We ran r²SCAN on SrTi2Ge2 in I4/mmm and found that its net magnetization is 0.00 μB per atom.